DFT results

Within DFT-PBE, Ge$_{\mathrm{Al}}$ (4-fold site) in Ru-Co-Al compound RuCoAl$_4$ (R$\bar{3}$m) (25% Ge-doped) is found to have an a-axis lattice constant of 4.085 Å, an average bond length at the dopant site (4 nearest neighbors) of 2.448 Å and a volume change per atom of 0.125 %. The (100) surface of BaSrZr2O6 (I-42m) (5.9 Å film) was studied in DFT-PBE, where its conduction band minimum below the vacuum level equals 1.43 eV. Hg$_{\mathrm{Al}}$ in AlGaInO$_6$Sc (R3) (substitution level 1/4) was studied in vdW-DF-C09 (remark: doubtful: a missing or small moment may come from starting with too little spin, or none), where its total spin magnetic moment of the cell equals 0.000 μ_B and its largest local spin magnetic moment μ$_{spin}$ equals 0.000 μ_B. The (1 1 0) surface plane of titanium vanadium silicide TiVSi$_4$ (F222) (film 8.1 angstroms in thickness) was studied in DFT-PBE, where its surface energy γ equals 2.32 J/m².